formula	system	theory	remark	quadrupole coupling C_Q of ¹⁷O [MHz]
amorphous InGaZnO4 of low density (5.24 g/cm³)	O atom (bonded to 1 In and 2 Ga; 2.84 Å from the defect) at interstitial H (charge -1; as H on metal; nearest metals Ga at 1.6 Å, Ga at 2.5 Å, In at 2.7 Å, Ga at 3.2 Å and Ga at 3.8 Å)	HSE06 on r2SCAN geometries	such values missed their lab check; a learned potential made the glass; usually not the lowest form at this charge	5.40